DFT results

* Ga₆As₅Sb (No. 115), at the lattice parameters of Al₆As₅Sb: r²SCAN average nearest-neighbor distance 2.485 Å, mean bond length between the Ga site and its 4 nearest neighbours 2.495 Å
* ordered ScAl₀.₅Ga₀.₅ (No. 225): MS0 density of states within about 0.2 eV of the Fermi energy 0.401 states/eV per atom, average electron speed at the Fermi level 3.525 10⁵ m/s
* Li₂MoOF₅ (No. 8): r²SCAN formation energy per atom -2.89 eV per atom
* Hf₂SnSe₆ (No. 164): rVV10 computed E_g 0.32 eV
* Ti₂VSn (No. 123), at the lattice parameters of Ti₂TaSn: r²SCAN density of states within about 0.2 eV of the Fermi energy 0.824 states/eV per atom, average electron speed at the Fermi level 2.981 10⁵ m/s, ħω_p (directional average) 3.498 eV, in-plane Drude plasma frequency 3.370 eV, Drude plasma frequency for light polarized along c 3.740 eV, orientationally averaged ρλ figure of merit 13.61 10⁻¹⁶ Ω m²
* MgAlGaO₄ (No. 36): WC (remark: doubtful: it includes the strain energy of another functional's geometry) mixing enthalpy with respect to Cmcm MgAl₂O₄ and Cmcm MgGa₂O₄ 6.942 meV per atom
* BaCaBeSb2 (Cmc21), -0.8% biaxial strain in the (100) plane: HSE computed E_g 0.62 eV
* Ba₂O (No. 129): r2SCAN+SOC mean atomic volume 41.8 Å3/atom
* Zr₆Zn₂P (No. 189): GGA-PBEsol mean atomic volume 19.2 Å3/atom
* Ag₂AlBS₄ (No. 82): r²SCAN (remark: without LO-TO splitting) highest phonon wavenumber at q = 0 (without LO–TO splitting) 603 cm⁻¹
* MgSiSe₃ (No. 148): GGA-PBEsol formation energy per atom -0.64 eV per atom
* CaAg2Se4 (I41/a): WC formation energy per atom -0.50 eV per atom
* BaGd₂O₃ (No. 164): r²SCAN (remark: not the ground state) mean atomic volume 16.4 Å3/atom
* Zr₃Te (No. 221), at the lattice parameters of Ti₃Te: r²SCAN average nearest-neighbor distance 2.919 Å, mean bond length between the Zr site and its 12 nearest neighbours 2.919 Å
* ordered MnIn₀.₅Al₀.₅ (No. 123), at the lattice parameters of Mn₂InGa: rev-vdW-DF2 density of states within about 0.2 eV of the Fermi energy 0.444 states/eV per atom, average electron speed at the Fermi level 4.102 10⁵ m/s, spin polarization near E_F -21.59 %, max. atomic spin moment m_s 2.447 μ_B
* CsZnInBr5Cl (P1): GGA-PBEsol transverse wave speed c_T in a polycrystalline solid 1.244 km/s, elastic Debye temperature θ_D 126.6 K
* IrC (No. 194), at the lattice parameters of IrB: HSE (remark: doubtful; without LO-TO splitting) highest phonon wavenumber at q = 0 (without LO–TO splitting) 87 cm⁻¹
* TaZr₂MoP₄ (No. 25): PBEsol+DMFT maximum long-time d-shell magnetic moment in the paramagnetic phase 0.092 μ_B, max. d-shell μ_inst 1.746 μ_B, m*/m_band 1.018
* Al₂Si₂S₃O₃ (No. 1): GGA-PBEsol (remark: without LO-TO splitting) highest phonon wavenumber at q = 0 (without LO–TO splitting) 850 cm⁻¹
* LaYBi₂ (No. 166), +1% biaxial strain parallel to (101̄0), zero out-of-plane strain: r²SCAN density of states within about 0.2 eV of the Fermi energy 0.101 states/eV per atom, energy relative to the unstrained structure 2.624 meV per atom, mean biaxial stress (tension positive) 1.216 GPa
* ordered V₃Ge₀.₅Sn₀.₅ (No. 200): PET-OMat-S (machine-learned potential) bulk modulus B 152 GPa
* InAlO₃ (No. 160), +1.5% uniaxial deformation along [112̄0], cell otherwise fixed: MVS computed minimum direct energy gap 3.355 eV
* Cs4KCuO2Te (P4/mmm): MACE-MPA-0+D3(BJ) (machine-learned potential) second-order elastic constant C44 8.53 GPa, isotropic Poisson ratio (VRH) 0.304, aggregate compressional wave velocity V_P 3.006 km/s, transverse wave speed c_T in a polycrystalline solid 1.596 km/s, elastic Debye temperature θ_D 161.8 K
* Li₄CuNCl₂ (No. 71): r2SCAN+rVV10 mean atomic volume 15.3 Å3/atom